HSE06 hybrid DFT run on La₄Ti₃O₁₂ in P-1 finished: high-frequency dielectric constant = 4.84, optical refractive index = 2.20, double refraction = 0.094, reflectance R (hν < Eg) = 0.141, αe = 33.1 Å³ per formula unit
HSE06 hybrid DFT run on C₁₀H₈MnO₆ in C2/c finished: high-frequency dielectric constant = 2.78, optical refractive index = 1.67, double refraction = 0.274, reflectance R (hν < Eg) = 0.063, αe = 22.4 Å³ per formula unit
r²SCAN+U and HSE06 run on Ag2NiAlF7 in Imma (remark: has imaginary modes) finished: high-frequency dielectric constant = 2.42, optical refractive index = 1.55, double refraction = 0.010, reflectance R (hν < Eg) = 0.047, αe = 10.5 Å³ per formula unit, maximum polar LO phonon wavenumber = 682 cm-1
r²SCAN and r²SCAN+rVV10 run on KMgAs in P4/nmm finished: high-frequency dielectric constant = 5.85, ε0 − ε∞ = 4.48, optical refractive index = 2.42, double refraction = 0.263, reflectance R (hν < Eg) = 0.172, αe = 11.7 Å³ per formula unit